MS2 run on PtCu4 (No. 12) finished: DOS near EF (about ±0.2 eV) = 0.338 states/eV per atom
GW (G0W0 from r²SCAN) run on ZrSe2I2 (No. 12), ε_biax = +1% in the (001) plane finished: calculated direct gap Eg,dir = 2.356 eV
TASK run on InAsO3 (R3m) finished: hole eff. mass (directional harmonic avg.) = 2.339 m_0
PBEsol+D3(BJ) run on AlCdAsSe (No. 160) finished: calculated E_gap = 1.17 eV
MGGAC run on BiIrTi (No. 216) finished: hole eff. mass (directional harmonic avg.) = 0.470 m_0
PET-OMAD-S (machine-learned potential) run on Sn2PbBeTe4 (No. 10) finished: bulk modulus B0 = 48 GPa
PET-OMat-S (machine-learned potential) run on Al2CuAg (No. 119) finished: bulk modulus B0 = 88 GPa
HSE06 run on InTlCaBr4 (No. 8) finished: density = 4.312 g cm⁻³, average nearest-neighbour interatomic distance = 2.977 angstrom, b lattice parameter = 4.315 angstrom, lattice parameter c = 9.372 angstrom, β angle of the conventional unit cell = 117.2 °, average distance from Tl to its 8 nearest neighbors = 3.565 angstrom
PET-OMat-S (machine-learned potential) run on Si3GeSn2 (No. 119) finished: bulk modulus B0 = 57 GPa
HSE06 run on Ru4Mo3V (No. 187) finished: calculated E_gap = 0.00 eV
HSE06 run on In3B2P4Sb (No. 160) finished: heat of formation = 0.10 eV/atom
PBEsol run on CdSrF4 (No. 88), using the SrZnF4 cell parameters finished: lowest ω_opt(Γ) (< 0 if imaginary) = 57.65 1/cm, direction-averaged optical dielectric constant = 2.561, directionally averaged long-wavelength refractive index = 1.600, birefringence (ne − no) = 0.026